compound & symmetry & system & theory & remark & result \\
\hline
AlCuSiSe$_{4}$ & I-4 & biaxial ε$_{∥}$ = -1.5%, (001) plane & DFT-LDA & - & strain energy per atom 2.534 meV per atom; mean biaxial stress (tension positive) -1.282 GPa \\
InAg & Pm & biaxial ε$_{∥}$ = +1.6%, (001) plane & SevenNet-l3i5 (machine-learned potential) & - & strain energy per atom 1.003 meV per atom; mean biaxial stress (tension positive) 0.455 GPa \\
AgLaSTe & P2$_{1}$/c & biaxial ε$_{∥}$ = -0.8%, (010) plane & DFT (PBE) & - & strain energy per atom 0.966 meV per atom; mean biaxial stress (tension positive) -0.723 GPa \\
ordered Mg$_{0.5}$Zn$_{0.5}$O & P3m1 & biaxial ε$_{∥}$ = +3%, (0001) plane & rigid-ion Morse (force field) & doubtful: it relaxed to a cell whose proportions differ from the given one's by over 8% & strain energy per atom -4.716 meV per atom; mean biaxial stress (tension positive) -11.09 GPa \\
ThGe2 & I41/amd & -2.25% biaxial strain in the (001) plane, other dimensions held & SevenNet-0 (machine-learned potential) & - & strain energy per atom 13.03 meV per atom; mean biaxial stress (tension positive) -4.201 GPa \\
ordered Hf$_{0.25}$Ti$_{0.75}$Si & Pm & biaxial ε$_{∥}$ = +2%, (001) plane & MACE-MPA-0 (machine-learned potential) & - & strain energy per atom 9.255 meV per atom; mean biaxial stress (tension positive) 4.751 GPa \\
AuKO$_{2}$ & Cmcm & +1% strain applied along the [001] axis & MACE-MPA-0 (machine-learned potential) & - & strain energy per atom 0.861 meV per atom; σ$_{uniaxial}$ (tensile > 0) 1.327 GPa \\
Zn$_{2}$NBr & Pnma & biaxial ε$_{∥}$ = -2.4%, (100) plane & MACE-MPA-0+D3(BJ) (machine-learned potential) & - & strain energy per atom 5.897 meV per atom; mean biaxial stress (tension positive) -2.235 GPa \\
ZrCo6Ge6 & P6/mmm & +2% biaxial strain in the (0001) plane & PET-MAD-S 1.6 (machine-learned potential) & - & strain energy per atom 10.12 meV per atom; mean biaxial stress (tension positive) 6.028 GPa \\
ordered Sn$_{0.3125}$Ge$_{0.6875}$ & Pm & biaxial ε$_{∥}$ = +0.8%, (001) plane & PET-OMat-S (machine-learned potential) & - & strain energy per atom 1.181 meV per atom; mean biaxial stress (tension positive) 0.841 GPa \\
YSi$_{2}$NbO$_{8}$ & I-4 & biaxial ε$_{∥}$ = -0.75%, (100) plane & SevenNet-0+D3(BJ) (machine-learned potential) & - & strain energy per atom 1.080 meV per atom; mean biaxial stress (tension positive) -2.313 GPa \\
Pb2ZrHfO6 & Pmm2 & -1% biaxial strain in the (001) plane & DFT (PBEsol) & - & strain energy per atom 2.320 meV per atom; mean biaxial stress (tension positive) -2.392 GPa \\